Computed values

1. Ta2NbGe6 [C222], (001) surface, 20.4 Å film: DFT (PBE) mean distance to the closest neighbouring atom 2.639 angstrom, slab thickness between the outermost nuclei 18.62 angstrom, smallest interatomic separation 2.566 angstrom